With harmonic transition-state theory on rev-vdW-DF2, we obtain for the reaction Ru(C6H6)(chd)* → Ru(cyclo[CH2CHCHCHCHCH])(C6H6)* + H* on Ru(10-11) (chd: 1,3-cyclohexadiene) (remark: this method missed its lab check on barriers) a log10(kf/s⁻¹) at 200 °C of 6.2, a log10(kf/s⁻¹) at 300 °C of 7.4, a log10(kf/s⁻¹) at 400 °C of 8.3 and a log10 of the probability of reaction per surface impingement from the gas at 300 °C of 0.0.
With harmonic transition-state theory on rev-vdW-DF2, we obtain for the reaction MoF₅* + SiH₃* → MoF₄* + SiH₃F* on the Si-terminated Mo₅Si₃(110) surface (remark: this method missed its lab check on barriers) a log10(kf/s⁻¹) at 200 °C, per site at unit coverages of -4.5, a log10(kf/s⁻¹) at 300 °C, per site at unit coverages of -1.3, a log10(kf/s⁻¹) at 400 °C, per site at unit coverages of 0.9 and a log10(k_rev/s⁻¹) at 300 °C, per site at unit coverages of -2.4.
With harmonic transition-state theory on rev-vdW-DF2, we obtain for SiH₄* + F* → SiH₃* + HF* on Rh(111) predosed to 11.9 F per nm² (slab cell with a surface area of 1.01 nm²) (remark: this method missed its lab check on clean surfaces' barriers; it may split as it lands; a lower path, on which other bonds change too, may exist) a log10(kf/s⁻¹) at 200 °C, per site at unit coverages of 3.2, a log10(kf/s⁻¹) at 300 °C, per site at unit coverages of 4.8 and a log10(kf/s⁻¹) at 400 °C, per site at unit coverages of 5.9.
With harmonic transition-state theory on r2SCAN+rVV10//rev-vdW-DF2, we obtain for the reaction Ir(CH2CHCH2)(CO)3* + O* → Ir(CO)3* + CH2CH(CH2)O* on Ir(111) precovered with 7.4 O per nm² (1.61 nm² cell) (remark: the same calculation in rev-vdW-DF2 missed its lab check on clean surfaces' barriers; a ligand is bound by another atom than usual; an adsorbed state may be short-lived; the barrier may be far too high, as the path may not begin at the reactant's lowest pose; a lower path, on which other bonds change too, may exist; the barrier may be too low, as DFT didn't follow the whole path; a lower path may have been missed; may be too fast, as any rise to the separated fragments isn't counted) a log10(kf/s⁻¹) at 200 °C, per site at unit coverages of -16.0, a log10(kf/s⁻¹) at 300 °C, per site at unit coverages of -10.7 and a log10(kf/s⁻¹) at 400 °C, per site at unit coverages of -6.9.
Calculations on the reaction Pt(CH3)(Cp)* → Pt(Cp)* + CH3* on Pt(111) with harmonic transition-state theory on rev-vdW-DF2 (remark: this method missed its lab check on barriers; an adsorbate's ring lies on the surface, and has nearly left its metal) yield a log10(kf/s⁻¹) at 200 °C of 6.9, a log10(kf/s⁻¹) at 300 °C of 7.9 and a log10(kf/s⁻¹) at 400 °C of 8.6.
With harmonic transition-state theory on optB88-vdW//rev-vdW-DF2, we obtain for the reaction Mo(PhEt)* → Mo* + PhEt* on Mo(110) (PhEt: ethylbenzene) (remark: the same calculation in rev-vdW-DF2 missed its lab check on barriers; an adsorbate's ring lies on the surface, and has nearly left its metal) a log10(kf/s⁻¹) at 200 °C of 8.8, a log10(kf/s⁻¹) at 300 °C of 9.6 and a log10(kf/s⁻¹) at 400 °C of 10.1.
With harmonic transition-state theory on RPBE//rev-vdW-DF2, we obtain for the surface dissociation step AlClF* + * → AlF* + Cl* on Al/Ru-terminated RuAl(110) a log10(kf/s⁻¹) at 200 °C of 10.2, a log10(kf/s⁻¹) at 300 °C of 10.5, a log10(kf/s⁻¹) at 400 °C of 10.8 and a log10(k_rev/s⁻¹) at 300 °C, per site at unit coverages of 10.8.
Calculations on the reaction Hf(MeCp)* → Hf(cyclo[C(CH2)CHCHCHCH])* + H* on Hf/N-terminated HfN(100) with harmonic transition-state theory on rev-vdW-DF2 (remark: this method missed its lab check on barriers; the barrier may be too low, as DFT didn't follow the whole path) yield a log10(kf/s⁻¹) at 200 °C of 5.7, a log10(kf/s⁻¹) at 300 °C of 6.9, a log10(kf/s⁻¹) at 400 °C of 7.8 and a log10(k_rev/s⁻¹) at 300 °C, per site at unit coverages of 3.2.
With harmonic transition-state theory on r2SCAN+rVV10//rev-vdW-DF2, we obtain for breakdown of SiClCH₂CHCH₂ already adsorbed on Co/Si-terminated CoSi₂(110) into CH₂CHCH₂* and SiCl* (remark: the same calculation in rev-vdW-DF2 missed its lab check on barriers; the surface itself rearranges) a log10(kf/s⁻¹) at 200 °C of 2.1, a log10(kf/s⁻¹) at 300 °C of 4.1 and a log10(kf/s⁻¹) at 400 °C of 5.5.
With harmonic transition-state theory on RPBE//rev-vdW-DF2, we obtain for COOH(ads) → CO(ads) + OH(ads) on HfSi(210) (Si termination, cell axes b < c < a) a log10(kf/s⁻¹) at 200 °C of 11.3, a log10(kf/s⁻¹) at 300 °C of 11.7, a log10(kf/s⁻¹) at 400 °C of 11.9 and a log10(k_rev/s⁻¹) at 300 °C, per site at unit coverages of -0.7.
Calculations on the surface reaction CHCNH₂* → CHCNH* + H* over θ-CuAl₂(101) (Al/Cu termination) with harmonic transition-state theory on rev-vdW-DF2 (remark: this method missed its lab check on barriers; the surface itself rearranges) yield a log10(kf/s⁻¹) at 200 °C of -0.1, a log10(kf/s⁻¹) at 300 °C of 2.1, a log10(kf/s⁻¹) at 400 °C of 3.6, a log10(k_rev/s⁻¹) at 300 °C, per site at unit coverages of 2.9 and a log10 of the probability of reaction per surface impingement from the gas at 300 °C of 0.0.
Calculations on CH₃NH₂* → CH₃NH* + H* on Al/Cu-terminated η2-CuAl(001) (axes b < c < a) with harmonic transition-state theory on RPBE//rev-vdW-DF2 yield a log10(kf/s⁻¹) at 200 °C of 3.4, a log10(kf/s⁻¹) at 300 °C of 5.1, a log10(kf/s⁻¹) at 400 °C of 6.3, a log10(k_rev/s⁻¹) at 300 °C, per site at unit coverages of 3.2 and a log10 of the probability of reaction per surface impingement from the gas at 300 °C of -5.2.